Simulation summary

Task: estimate the HSE06+D3(BJ) result for the H interstitial near the amorphous Al2O3/monolayer MoS2 interface (0.4 Å into the monolayer MoS2 from interface 1, bonded to 1 O at charge +1, bonded to 1 S at charge -1) (remark: one site in one model; this method missed its lab check).
Answer: Fermi contact coupling of 95Mo at the atom carrying the most spin, charge state 0 43.3 MHz